* Sc1 Se5 in Cmcm: v2-sregTM mean density of states in a window of roughly ±0.4 eV centred on E_F 0.365 states/eV per atom
* Hf1 S4 W1 in P-6m2: HSE12s theoretical band gap E_g 0.00 eV
* CaAuF5 in P-1: HSE06 (remark: doubtful) CBM effective mass 3.08 m_0
* Hf2 Nb1 S8 Zr1 in P3m1, uniaxial strain ∥ [1-100]: -1.6%: HSE06+D3(BJ) theoretical band gap E_g 0.00 eV
* Ca1 Nb2 O8 Zr1 in I-4m2: r²SCAN ΔE_f -3.17 eV/atom
* Hf1 Pt1 S3 Te1 in P3m1: vdW-DF3-opt2 ΔE_f -1.00 eV/atom
* Cd1 O2 Se2 Sr2 Zn1 in P3m1: HSE06 theoretical band gap E_g 2.58 eV
* H6 Mg1 Sr2 in P-3m1, uniaxial strain ∥ [11-20]: +1%: r²SCAN V/N 12.1 Å³/atom
* S3 Se2 Sn3 Te1 in P3m1, (0001) plane strained biaxially by +0.8%: r²SCAN+D3(BJ) strain perpendicular to the (0001) plane -0.731 %
* VAg2 in Cmcm: MACE-MPA-0 (machine-learned potential) ΔE_f 0.37 eV/atom
* In8 La2 Rh1 in P4/mmm, under +0.75% shear between [001] and [110]: PBEsol mean density of states in a window of roughly ±0.4 eV centred on E_F 0.416 states/eV per atom, strain energy 0.168 meV atom⁻¹, shearing stress 0.293 GPa
* Mg2 Mn2 S3 Se1 in C2/m: r²SCAN (remark: doubtful: it includes the strain energy of another functional's geometry) ΔE_f -1.31 eV/atom